Simulation summary

Cu3Au-type NbIr3 was studied in optB88-vdW, where its formation enthalpy equals -0.61 eV atom⁻¹.